Simulation summary

* H6 Li1 Na2 V1 (space group #14): r2SCAN largest atomic moment 1.28 μB, magnetisation 0.00 T, lead of parallel spins over the best other order -2 meV per magnetic atom
* CaFeSn (space group P4/nmm): r2SCAN largest atomic moment 3.02 μB, magnetisation 0.00 T, size of the spin polarisation at Fermi level 0.0 %, lead of parallel spins over the best other order -194 meV per magnetic atom
* Co1 Cu2 Li1 (space group #187): r2SCAN (remark: the magnetic order is undecided) largest atomic moment 1.90 μB, magnetisation 0.00 T, size of the spin polarisation at Fermi level 0.0 %, lead of parallel spins over the best other order -2 meV per magnetic atom
* B1 Cr1 Re1 (space group #127): r2SCAN largest atomic moment 1.09 μB, magnetisation 0.00 T, size of the spin polarisation at Fermi level 0.0 %, lead of parallel spins over the best other order -11 meV per magnetic atom
* Cl7 Co1 Mg1 W1 (space group #12): r2SCAN+U+rVV10 largest atomic moment 2.64 μB, magnetisation 0.00 T, lead of parallel spins over the best other order -21 meV per magnetic atom
* B3 Mn1 Tc2 (space group #62): r2SCAN largest atomic moment 2.73 μB, magnetisation 0.00 T, size of the spin polarisation at Fermi level 0.0 %, lead of parallel spins over the best other order -8 meV per magnetic atom
* vanadous chloride (VCl2) (space group #51): r2SCAN+U largest atomic moment 2.39 μB, magnetisation 0.00 T, lead of parallel spins over the best other order -133 meV per magnetic atom
* K1 Np2 Se6 (space group #71): r2SCAN largest atomic moment 3.44 μB, size of the spin polarisation at Fermi level 100 %
* Fe2 Rb1 Te3 (space group #63): PBE largest atomic moment 2.72 μB, magnetisation 0.00 T, lead of parallel spins over the best other order -225 meV per magnetic atom
* Ge1 Ir1 Na2 O6 (space group #14): r2SCAN largest atomic moment 1.02 μB, magnetisation 0.00 T, lead of parallel spins over the best other order -89 meV per magnetic atom
* Ag2 Fe1 O4 (space group #62): r2SCAN+U (remark: the magnetic order is undecided) largest atomic moment 3.51 μB, magnetisation 0.48 T, size of the spin polarisation at Fermi level 6 %, lead of parallel spins over the best other order 1 meV per magnetic atom
* AgRuF6 (space group R-3): r2SCAN+rVV10 largest atomic moment 1.56 μB, magnetisation 0.00 T, lead of parallel spins over the best other order -3 meV per magnetic atom
* Ni2CoGa (space group I4/mmm): PBE largest atomic moment 1.41 μB, magnetisation 0.52 T, size of the spin polarisation at Fermi level 39 %, lead of parallel spins over the best other order 63 meV per magnetic atom
* Bi2 Cs1 Fe2 O7 (space group #149): r2SCAN+U largest atomic moment 4.00 μB, magnetisation 0.51 T, size of the spin polarisation at Fermi level 26 %, lead of parallel spins over the best other order 60 meV per magnetic atom
* FeTiO3 (space group P-31c): r2SCAN+U (remark: the magnetic order is undecided) largest atomic moment 3.54 μB, magnetisation 0.00 T, lead of parallel spins over the best other order 0.0 meV per magnetic atom [expt.: FeTiO3 (ilmenite, R-3): ordered moment = 4 μB (for Fe)]
* Y2MnS4 (space group Fd-3m): r2SCAN largest atomic moment 4.30 μB, magnetisation 0.00 T, lead of parallel spins over the best other order -4 meV per magnetic atom